hydroxylated monoclinic HfO2(-111), with 2.3 terminal OH and 2.3 bridging OH per nm², reaction O-H* + BBr3 → O-BBr2* + HBr (first ligand exchange), 1.31 nm² cell; r2SCAN+rVV10; length of the new B-O bond in the product 1.30 Å